Calculated properties

Within AM05, Mg3RhAg2 (No. 123) is found to have a formation enthalpy of -0.30 eV per atom.
Sr4CdHgAs4 (Cm) was studied in PBEsol (remark: without LO-TO splitting), where its highest phonon wavenumber at q = 0 (without LO–TO splitting) equals 182 1/cm.